Simulation summary

dissociation of adsorbed CH3CH2I to adsorbed CH3CHI and H on Ru(0001) with 2.5 preadsorbed acetylacetonate ligands per nm², 1.59 nm² cell, acac: acetylacetonate; r2SCAN+rVV10//rev-vdW-DF2 (remark: not checked against measurements); ΔE_rxn (species adsorbed separately): 0.91 eV
GeS2 in the amorphous state, reaction S-S + CH3OH → S-OCH3 + H-S of one molecule with one S-S bond, at one 2.06 Å bond picked for a low transition state, with the attacked S bonded to 1 S and 1 Ge, and the leaving S to 1 S and 1 Ge at an angle of 100° to the bond; r2SCAN on r2SCAN+rVV10 geometries (remark: the same calculation in r2SCAN+rVV10 missed its lab check on reaction energies; a learned potential made the glass; other bonds change too); overall reaction energy from the free gas molecule and guest-free glass to the product (negative if downhill): 1.48 eV
amorphous GeO2, reaction Ge-O + HCl → Ge-Cl + H-O of one molecule with one Ge-O bond, at one 1.75 Å bond picked for a low transition state, with the attacked Ge bonded to 4 O, and the leaving O to 2 Ge at an angle of 119° to the bond; r2SCAN on r2SCAN+rVV10 geometries (remark: the same calculation in r2SCAN+rVV10 missed its lab check on reaction energies; a learned potential made the glass); overall reaction energy from the free gas molecule and guest-free glass to the product (negative if downhill): -0.18 eV
surface reaction Ta(CO)2* → Ta(CO)* + CO* on the N termination of ε-phase TaN(10-11); RPBE//rev-vdW-DF2 (remark: this method puts whole depositions too far uphill); ΔE_rxn (species adsorbed separately): 0.92 eV
*CH3NC(CH2)N → *CH2CN + *CH3N on the Al-terminated (100) facet of NiAl; optB88-vdW//rev-vdW-DF2 (remark: not checked against measurements); ΔE_rxn (species adsorbed separately): 0.14 eV
H loss from Si2H6* to give SiH3SiH2* and H* on the Si-terminated (110) facet of Mo3Si already carrying 5.9 I adatoms per nm², 1.35 nm² cell; RPBE//rev-vdW-DF2 (remark: not checked against measurements; it may split as it lands); ΔE_rxn (species adsorbed separately): 0.89 eV
surface reaction CH2C(CH)CH2_ads → CH2C(CH)CH_ads + H_ads on RuAl(110), Al/Ru termination; rev-vdW-DF2 (remark: not checked against measurements); ΔE_rxn (species adsorbed separately): 0.08 eV
surface reaction BF* + H* → HF* + B* on the Rh(100) surface; r2SCAN+rVV10//rev-vdW-DF2 (remark: not checked against measurements); ΔE_rxn (species adsorbed separately): 1.44 eV
GeSe2 in the amorphous state, reaction Se-Se + CH3OH → Se-OCH3 + H-Se of one molecule with one Se-Se bond, at one 2.35 Å bond picked as typical, with the attacked Se bonded to 1 Se and 1 Ge, and the leaving Se to 1 Se and 1 Ge at an angle of 97° to the bond; PBE0-D3(BJ) on r2SCAN+rVV10 geometries (remark: the same calculation in r2SCAN+rVV10 missed its lab check on reaction energies; a learned potential made the glass; includes a lasting rearrangement of the glass); overall reaction energy from the free gas molecule and guest-free glass to the product (negative if downhill): 1.35 eV
reaction SiCl3N(C(CH3)(NCH3))(CH3)* → Me-amd* + SiCl3* on Ni/Si-terminated NiSi(010) (axes b < a < c), Me-amd: N,N'-dimethylacetamidinate; rev-vdW-DF2 (remark: not checked against measurements; a lower, chelated state may have been missed); ΔE_rxn (species adsorbed separately): -1.07 eV
the reaction SiH2I2* → SiHI2* + H* on Si/Ti-terminated C54-TiSi2(131) (axes a < b < c); rev-vdW-DF2 (remark: not checked against measurements; an adsorbate has partly split); ΔE_rxn (species adsorbed separately): -0.53 eV
Si(CH3)2(OC(CH3)(CHC(CH3)(O)))* → Si(CH3)(OC(CH3)(CHC(CH3)(O)))* + CH3* on the Cu(111) surface; RPBE//rev-vdW-DF2 (remark: not checked against measurements); ΔE_rxn (species adsorbed separately): 1.08 eV
dissociation of IrO(acac)* into Ir(acac)* and O* on Ir(100), acac: acetylacetonate; RPBE//rev-vdW-DF2 (remark: this method puts whole depositions too far uphill); ΔE_rxn (species adsorbed separately): -0.25 eV
CHCCHCHCC* → CCHCHCC* + CH* on aluminum-terminated D0₂₃-phase ZrAl3(110); optB88-vdW//rev-vdW-DF2 (remark: not checked against measurements); ΔE_rxn (species adsorbed separately): -0.01 eV
reaction HfCpCl* → HfCl* + (Cp)* on Hf/N-terminated HfN(100); rev-vdW-DF2 (remark: this method puts whole depositions too far uphill); ΔE_rxn (species adsorbed separately): 1.30 eV
β-Si3N4(0001) with 6.0 NH2 and 6.0 NH per nm², etch step (*N)HfF3 + HCl(g) → *NH + HfClF3(g) (HCl breaking the last Hf-N back bond; once the site has reacted with 2 HF; Hf in place of the reacting Si atom; the site also has a dative bond to *NH2), 1.50 nm² cell; rev-vdW-DF2//r2SCAN+rVV10 (remark: not checked against measurements); reaction energy ΔE = E(separated products) − E(separated reactants): 0.46 eV; reaction energy from the separated reactants to the adsorbed products, before desorption: -1.38 eV; E_des(product): 1.84 eV
hydroxylated m-HfO2(001) (7.6 bridging OH nm⁻²), reaction O-H* + (O)2GaMe* → (O)3Ga* + CH4 (later ligand exchange; following O-H* + GaMe3 → O-GaMe2* + CH4 and then O-H* + O-GaMe2* → (O)2GaMe* + CH4; the grafted Ga is bonded to three O of the surface), 1.06 nm² cell; r2SCAN+rVV10 (remark: not checked against measurements); ΔE_rxn to the separated products at the best site found: 1.37 eV
α-cristobalite SiO2(101) surface with 4.9 single silanol groups/nm², reaction O-Pd(acac)* + N2H4 → O-Pd(NHNH2)* + Hacac (co-reactant's ligand exchange; following O-H* + Pd(acac)2 → O-Pd(acac)* + Hacac; the grafted Pd is bonded to one O and one OH of the surface), 1.63 nm² cell; RPBE//r2SCAN+rVV10 (remark: not checked against measurements); reaction energy after byproduct desorption, relative to the separated reactants: 0.12 eV; reaction energy from separated reactants to separated products at the most favorable site found: -0.13 eV; reaction energy from isolated reactants to adsorbed products (before desorption): 0.39 eV; ΔE_des (gaseous product): -0.27 eV
Ti(N(CH3)2)4* → Ti(N(CH3)2)3* + N(CH3)2* on the Si/Ti-terminated Ti5Si3(0001) surface; rev-vdW-DF2 (remark: this method puts whole depositions too far uphill; the program warned about an electronic state); ΔE_rxn (species adsorbed separately): -1.27 eV
SrTiO3 in the amorphous state, reaction Sr-O + HF → Sr-F + H-O of one molecule with one Sr-O bond, lowest found in a search over such bonds; r2SCAN on r2SCAN+rVV10 geometries (remark: the same calculation in r2SCAN+rVV10 missed its lab check on reaction energies; a learned potential made the glass; the search is unsure in glasses with a metal; the attacked bond doesn't fully break); overall reaction energy from the free gas molecule and guest-free glass to the product (negative if downhill): -2.01 eV
La2Si2O7 in the amorphous state, reaction Si-O + HBr → Si-Br + H-O of one molecule with one Si-O bond, lowest found in a search over such bonds; r2SCAN on r2SCAN+rVV10 geometries (remark: the same calculation in r2SCAN+rVV10 missed its lab check on reaction energies; a learned potential made the glass; the search is unsure in glasses with a metal); overall reaction energy from the free gas molecule and guest-free glass to the product (negative if downhill): -0.15 eV
bare Ge(100), with buckled dimers (p(2×2)), reaction SiCl3* → SiCl2* + Cl* (further dissociation; following Si2Cl6 → SiCl3* + SiCl3*; the grafted Si is bonded to one Ge of the surface; SiCl3 = trichlorosilyl), 1.28 nm² cell; rev-vdW-DF2//r2SCAN+rVV10 (remark: not checked against measurements); ΔE_rxn: 0.21 eV; ΔE_r to the product at the lowest-energy site found: -0.02 eV
mono-F-terminated Si(100)-(2×1) (one F bonded to each dimer atom), etch step (*Ge)(*Si)(*SiF)SiF + F(g) → Si-F-Si, with the radical bridging the two atoms whose bond has parted (F• breaking the Si-Si dimer bond; Ge in place of one of the site's Si neighbours), 1.18 nm² cell; r2SCAN+rVV10 (remark: not checked against measurements; the product isn't quite the equation's); ΔE (separated reactants → product, best site): -4.07 eV
SiH2Br2* → SiHBr2* + H* elementary reaction on Si-terminated ZrSi2 ((021) facet, axes c < a < b); rev-vdW-DF2 (remark: not checked against measurements); ΔE_rxn (species adsorbed separately): -1.25 eV